Compound	Symmetry	System	Functional	Remark	Result
NbFe2In	Fm-3m	-	DFT (r2SCAN)	-	volume per atom 14.1 Å^3/atom
scheelite-type SrMoO₄	-	H replacing O (H(O)), 6.25% H substitution	HISS	doubtful: differences from other cells or methods may come from unequal k-meshes, smearings or other settings	largest local magnetic moment (spin contribution) 0.486 Bohr magnetons
PtNi2	-	(010) film, about 11 Å thick, with Pd for the outermost Ni	WC	-	magnetic moment 0.52 μ_B/atom
WFe₂Al	P4/mmm, #123	-	optB86b-vdW	-	density of states N(E) averaged over approximately EF ± 0.2 eV 0.952 states/eV per atom; mean magnitude of the group velocity on the Fermi surface 2.645 10⁵ m/s
Hf2TaS4Se2	P-1	Sb substituting for Se, 1 in 8	HSE06+D3(BJ)	-	density of states N(E) averaged over approximately EF ± 0.4 eV 0.172 states/eV per atom
layered perovskite Sr₂RuO₄ (100) surface	-	7.7 Å thin film	SevenNet-l3i5 (machine-learned potential)	-	surface energy γ 0.85 J m-2
CuRhF₆	P3̄1c, #163	-	hybrid DFT (HSE06)	-	heat of formation -1.64 eV atom⁻¹
RbAgC₂ (110) surface	P4/mmm, #123	9.5 Å thin film	hybrid DFT (HSE06)	-	average nearest-neighbor distance 1.935 Å; separation of the film's two opposite outermost atomic planes 6.432 Å; minimum atomic pair distance r_min 1.237 Å
ordered Sn₀.₄Ge₀.₆	Cm, #8	-	DFT-PBEsol	-	a-axis length 7.355 Å; b-axis lattice constant 21.39 Å; c 4.247 Å
BaRh₂GaAs	I4mm, #107	Al replacing Ga (Al(Ga)), sublattice concentration 1/5	MS0	doubtful: it includes the strain energy of another functional's geometry	substitutional energy 0.03 eV
wolframite-type InTaO₄	-	-	RS-DDH	-	calculated max. energy gap near EF 5.848 eV; calculated HOMO-LUMO gap 5.848 eV
BaCdOS (112̄0) surface	P6₃mc, #186	4.2 Å thin film	hybrid DFT (HSE06)	-	electron affinity (EA) 1.77 eV
NiAs-type SnCu	-	Ga replacing Cu (Ga(Cu)), sublattice concentration 1/16	hybrid DFT (HSE06)	-	substitutional energy 0.28 eV
Pd₆Ge₂As	P31m, #157	Pb replacing Ge (Pb(Ge)), sublattice concentration 1/12	WC	-	density of states N(E) averaged over approximately EF ± 0.4 eV 0.275 states/eV per atom
WMn2Ga	P4/mmm	(110) surface, 6.3 Å film	hybrid DFT (HSE06)	doubtful	vacuum work function 4.74 eV
ScPdGa	-	(001)-cut slab, ≈8 Å thick, Ga → Al substitution at the outermost Ga sites	hybrid DFT (HSE06)	-	vacuum work function 4.24 eV